First-principles data

| Crystal | Space group | System | Theory | Remark | Segregation energy per F atom from the bulk to the relaxed fracture surface (negative for an embrittler) [eV] | Relaxed (W_sep − W_sep,pure)/W_sep,pure [%] | Relaxed W_sep (total for the two surfaces) [J/m2] |
|---|---|---|---|---|---|---|---|
| TaN | P-6m2, hexagonal | (10-10) cleavage with F replacing N atoms at the fracture plane, WC-type, 1/4 F per primitive surface cell (2.95 per nm²), neutral, cleavage plane between layers spaced 1.70 Å, one side N-terminated, the other Ta-terminated | DFT-r2SCAN | not checked against measurements; r2SCAN probably overstates the clean faces' magnetism; the clean faces are a reconstruction, which may need heat to form | -4.85 | -55.0 | 1.875 |